DFT results

PrPt$_3$Be (space group P4mm) | DFT (PBE) | V/N: 17.6 Å³ per atom
Ba$_3$Y$_2$O$_6$ (space group I4/mmm) | DFT (r2SCAN) | V/N: 18.7 Å³ per atom
ThMnC (space group P4$_2$/mmc) | DFT (r2SCAN) | V/N: 18.1 Å³ per atom
MgMnZn$_2$ (space group Fm$\bar{3}$m) | DFT (r2SCAN) | V/N: 15.4 Å³ per atom
CoPtO$_4$ (space group Pmn2$_1$) | DFT (r2SCAN) | V/N: 9.6 Å³ per atom
Zr$_3$Zn$_2$ (space group P4$_2$/mnm) | DFT (PBE) | V/N: 19.7 Å³ per atom
PbMo$_3$Se$_3$ (space group P6$_3$/m) | DFT (r2SCAN) | V/N: 21.4 Å³ per atom
NaLaScNbO$_6$ (space group C2/m) | DFT (r2SCAN) | V/N: 12.8 Å³ per atom